DFT results

According to r2SCAN+rVV10, orthorhombic Ba1 Ca1 Mn1 Te3 [Cmcm] has a mean Bader basin volume V_Bader of Ba of 29.1 Å^3, a mean Bader basin volume V_Bader of Ca of 14.4 Å^3, a mean Bader basin volume V_Bader of Mn of 16.1 Å^3 and a mean Bader basin volume V_Bader of Te of 46.8 Å^3.